Simulation summary

Ni-Cu-Ga compound Ni2CuGa (space group #123) | r²SCAN+SOC (remark: doubtful) | average Fermi velocity 3.960 10⁵ m/s
LaRu (space group Pm-3m) | rev-vdW-DF2 (remark: doubtful) | average Fermi velocity 5.881 10⁵ m/s
L12 AgPt3 | LDA (remark: doubtful) | average Fermi velocity 3.928 10⁵ m/s
In-Ga compound InGa (space group #123), on the lattice of InSn | WC (remark: doubtful) | average Fermi velocity 12.01 10⁵ m/s
W2RuNi (space group Pmm2) | revTPSS | average Fermi velocity 3.517 10⁵ m/s
TaPd2 (space group Immm), +3.6% biaxial strain in the (001) plane | LDA | average Fermi velocity 5.063 10⁵ m/s | E_strain 48.06 meV per atom | half-trace of the in-plane stress tensor (compression negative) 13.74 GPa
PtAu3 (space group C2/m), +2.4% biaxial strain in the (001) plane | LDA | average Fermi velocity 7.714 10⁵ m/s
Mg-Nb-Co compound MgNbCo2 (space group #123), on the lattice of MgNbPt2 | HSE06 (remark: doubtful) | average Fermi velocity 5.717 10⁵ m/s